compound & case & functional & remark & result \\
\hline
ferroelectric o-phase (Pca21) Hf0.5Zr0.5O2 (001) layer between two grounded Mo (110) contacts & 8 cation planes thick, ordered alloy, bcc Mo strained to fit the film, abrupt single-domain model, polarization counted from cubic fluorite, with 1 O added for each outermost cation at its top interface, at the top electrode & TASK on r2SCAN+rVV10 geometries & the same calculation in r2SCAN+rVV10 missed its lab check; includes any change in the interface's bonding & change in the electron barrier on polarization switching (pointing away from the electrode minus toward it) 0.48 eV \\
short-circuited SrRuO3/BaTiO3/SrRuO3 (001) capacitor with a tetragonal P4mm film and SrO-terminated electrodes & monodomain ferroelectric of 17 cation planes with TiO2 terminations, biaxially strained by -3%, cubic-perovskite-type SrRuO3 epitaxially strained to it, atomically sharp interfaces & RPBE on r2SCAN+rVV10 geometries & the same calculation in r2SCAN+rVV10 missed its lab check; sensitive to spin; carriers spilled into the film in r2SCAN+rVV10, so barriers and fields reflect a pinned band edge, not the interface; includes any change in the interface's bonding & change in the electron barrier on polarization switching (pointing away from the electrode minus toward it) 1.33 eV \\
hexagonal wurtzite Al0.67Sc0.33N(0001) slab between the Ta-terminated (111) surfaces of two TaC electrodes shorted together & film thickness 8 cation planes, less abundant cation ordered in zigzag chains, rock-salt-structured TaC strained in-plane to match the film, atomically sharp interfaces, single-domain state & TASK on r2SCAN+rVV10 geometries & the same calculation in r2SCAN+rVV10 missed its lab check; carriers spilled into the film in r2SCAN+rVV10, so barriers and fields reflect a pinned band edge, not the interface; includes any change in the interface's bonding & change in the electron barrier on polarization switching (pointing away from the electrode minus toward it) 1.33 eV \\
ferroelectric o-phase (Pca21) Hf0.5Zr0.5O2 (001) layer between two grounded W (110) contacts & 8 cation planes thick, ordered alloy, bcc W strained to fit the film, abrupt single-domain model, polarization counted from cubic fluorite, with Nb in place of all the outermost cations and 1/2 O added for each outermost cation at its top interface, at the top electrode & PBEsol on r2SCAN+rVV10 geometries & the same calculation in r2SCAN+rVV10 missed its lab check; includes any change in the interface's bonding & change in the electron barrier on polarization switching (pointing away from the electrode minus toward it) 0.19 eV \\
Pt(111)/wz-Al0.67Sc0.33N(0001)/Pt(111) heterostructure under short-circuit conditions & 8 cation planes thick, ordered alloy with zigzag chains of the rarer cation, fcc Pt strained to fit the film, abrupt single-domain model, with 1/3 N removed and 1/3 O added for each outermost cation at its top interface, at the bottom electrode & PBEsol with a finer k-mesh on r2SCAN+rVV10 geometries & the same calculation in r2SCAN+rVV10 missed its lab check; includes any change in the interface's bonding & change in the electron barrier on polarization switching (pointing away from the electrode minus toward it) -0.39 eV \\
short-circuited SrRuO3/PbTiO3/SrRuO3 (001) capacitor with a tetragonal P4mm film and SrO-terminated electrodes & thickness 17 cation planes, terminated by TiO2, SrRuO3 in the cubic perovskite structure strained to match the ferroelectric, abrupt junctions, single-domain state & LDA on r2SCAN+rVV10 geometries & the same calculation in r2SCAN+rVV10 missed its lab check; sensitive to spin; carriers spilled into the film in r2SCAN+rVV10, so barriers and fields reflect a pinned band edge, not the interface; includes any change in the interface's bonding & change in the electron barrier on polarization switching (pointing away from the electrode minus toward it) 1.26 eV \\
a shorted capacitor of wurtzite Al0.67Sc0.33N (0001) between Ta-ended TaN(111) electrodes & 8 cation planes thick, ordered alloy with zigzag chains of the rarer cation, rock-salt TaN strained to fit the film, abrupt single-domain model & RPBE on r2SCAN+rVV10 geometries & the same calculation in r2SCAN+rVV10 missed its lab check; the electrode is strained by up to 5.4%; a band edge is near the Fermi level in r2SCAN+rVV10, so carriers may spill into the film; includes any change in the interface's bonding & change in the electron barrier on polarization switching (pointing away from the electrode minus toward it) 0.67 eV \\
ferroelectric o-phase (Pca21) Hf0.5Zr0.5O2 (111) layer between two grounded Ru (0001) contacts & 6 cation planes thick, ordered alloy, hcp Ru strained to fit the film, abrupt single-domain model, polarization counted from cubic fluorite, with 1/2 N added for each outermost cation at its top interface, at the top electrode & PBEsol on r2SCAN+rVV10 geometries & the same calculation in r2SCAN+rVV10 missed its lab check; includes any change in the interface's bonding & change in the electron barrier on polarization switching (pointing away from the electrode minus toward it) -0.06 eV \\
short-circuited V(001)/PbTiO3(001)/V(001) capacitor with a tetragonal P4mm film & 16 cation planes thick, ending in TiO2 below and PbO above, bcc V strained to fit the film, abrupt single-domain model, at the bottom electrode & PBEsol with a finer k-mesh on r2SCAN+rVV10 geometries & the same calculation in r2SCAN+rVV10 missed its lab check; the electrode is strained by up to 7.9%; carriers spilled into the film in r2SCAN+rVV10, so barriers and fields reflect a pinned band edge, not the interface; sensitive to the k-mesh; includes any change in the interface's bonding & change in the electron barrier on polarization switching (pointing away from the electrode minus toward it) 0.36 eV \\
short-circuited Pt(001)/PbTiO3(001)/Pt(001) capacitor with a tetragonal P4mm film & tFE = 17 cation layers, PbO-terminated, film strain εxx = εyy = -2%, FCC Pt strained to the FE lattice, sharp interfaces, single domain & r2SCAN+rVV10 & this method missed its lab check; includes any change in the interface's bonding & change in the electron barrier on polarization switching (pointing away from the electrode minus toward it) 0.66 eV; change in the electron barrier on polarization switching (pointing away from the electrode minus toward it, scaled to a thick film) 0.69 eV; effective screening length 0.028 Å \\
a shorted capacitor of wurtzite Zn0.67Mg0.33O (0001) between N-ended TaN(111) electrodes & 8 cation planes thick, ordered alloy with zigzag chains of the rarer cation, rock-salt TaN strained to fit the film, abrupt single-domain model & r2SCAN+rVV10 & this method missed its lab check; an electrode reconstructed; sensitive to the k-mesh; carriers spilled into the film in r2SCAN+rVV10, so barriers and fields reflect a pinned band edge, not the interface; includes any change in the interface's bonding & change in the electron barrier on polarization switching (pointing away from the electrode minus toward it) -0.59 eV; change in the electron barrier on polarization switching (pointing away from the electrode minus toward it, scaled to a thick film) -0.57 eV; effective screening length -0.031 Å \\
Pca2_1 Hf0.5Zr0.5O2(111) ferroelectric capacitor with Ni(111) electrodes under short-circuit boundary conditions & 6 cation planes in the ordered alloy film, lattice mismatch taken up by straining the fcc nickel, sharp-interface monodomain model, polarization relative to the cubic fluorite parent & LDA on r2SCAN+rVV10 geometries & the same calculation in r2SCAN+rVV10 missed its lab check; includes any change in the interface's bonding & change in the electron barrier on polarization switching (pointing away from the electrode minus toward it) -0.03 eV \\
ferroelectric o-phase (Pca21) Hf0.5Zr0.5O2 (001) layer between two grounded Re (0001) contacts & hcp rhenium strained onto a cation-ordered film of 8 cation planes, sharp-interface monodomain model, polarization relative to the cubic CaF₂-type structure & PBEsol with a finer k-mesh on r2SCAN+rVV10 geometries & the same calculation in r2SCAN+rVV10 missed its lab check; the electrode is strained by up to 5.5%; includes any change in the interface's bonding & change in the electron barrier on polarization switching (pointing away from the electrode minus toward it) -0.54 eV \\
ferroelectric Pca2_1 Hf0.5Zr0.5O2(001) film sandwiched between Ti-terminated TiN(111) electrodes under short-circuit conditions & 8 cation planes thick, ordered alloy, rock-salt TiN strained to fit the film, abrupt single-domain model, polarization counted from cubic fluorite, with 1/6 O removed for each outermost cation at its top interface, at the bottom electrode & RPBE on r2SCAN+rVV10 geometries & the same calculation in r2SCAN+rVV10 missed its lab check; a band edge is near the Fermi level in r2SCAN+rVV10, so carriers may spill into the film; includes any change in the interface's bonding & change in the electron barrier on polarization switching (pointing away from the electrode minus toward it) 0.29 eV \\
a shorted capacitor of polar (Pca21) Hf0.5Zr0.5O2 (001) between Pd(111) electrodes & 8 cation planes thick, ordered alloy, fcc Pd strained to fit the film, abrupt single-domain model, polarization counted from cubic fluorite & LDA on r2SCAN+rVV10 geometries & the same calculation in r2SCAN+rVV10 missed its lab check; the electrode is strained by up to 5.4%; includes any change in the interface's bonding & change in the electron barrier on polarization switching (pointing away from the electrode minus toward it) -0.29 eV \\
Pca2_1 Hf0.5Zr0.5O2(111) ferroelectric capacitor with Ir(111) electrodes under short-circuit boundary conditions & 8 cation planes in the ordered alloy film, lattice mismatch taken up by straining the fcc iridium, sharp-interface monodomain model, polarization relative to the cubic fluorite parent & PBEsol on r2SCAN+rVV10 geometries & the same calculation in r2SCAN+rVV10 missed its lab check; includes any change in the interface's bonding & change in the electron barrier on polarization switching (pointing away from the electrode minus toward it) -0.12 eV \\